formula & case & functional & remark & result \\
\hline
graphitic-like hexagonal AlN (planarity enforced) with all-Y cation columns along c making up 25% of the cation sites & σ = 0, Al$_{36}$Y$_{12}$N$_{48}$ supercell & HSE06 on r²SCAN+rVV10 geometries & not checked against measurements & ΔE$_v$ relative to wurtzite (anion alignment) 1.18 eV; CBM offset from the wurtzite phase with alignment at the anions -0.60 eV \\
bilayer SnSe$_2$ in antiparallel alignment as it slides from the AbC AcB to the AbC BaC configuration & compressive normal stress of 8 GPa across the layers, letters run bottom to top, capital letters denote anions & r²SCAN+rVV10 & not checked against measurements & C11 component of the monolayer's 2D stiffness tensor 70.6 N/m; C12 component of the monolayer's 2D stiffness tensor 17.3 N/m \\
gas-phase dissociation [AlMe2(OiPr)]2 → AlMe2(OiPr) + AlMe2(OiPr) & - & PBE0-D3(BJ)//ωB97X-D3(BJ) & not checked against measurements & bond strength (BDE, 0 K) 2.59 eV \\
silanol-terminated SiO$_2$ (α-cristobalite, (101) face) with 4.9 single ≡Si–OH sites per nm² & C atom (in C6H15HfN2; bonded to 3 H and N; one of 2 alike) of the adsorbed product of the step O-Hf(NEtMe)3* → O-Hf(NEtMe)(NMeCHMe)* + HNEtMe (earlier: Hf(NEtMe)4 binds at O-H and loses NEtMe as HNEtMe), adsorption density 0.61 nm⁻² & r²SCAN on r²SCAN+rVV10 geometries & the product may have lower forms & C Bader charge (ground state) 0.44 e; net Bader charge of the core-ionized carbon atom, core-hole charge included -0.72 e; number of electrons gained by the adsorbate on core-hole formation from Bader analysis, which overestimates the charge transfer 0.11; peak-to-peak variation of the initial-state carbon 1s shift among like atoms 0.33 eV \\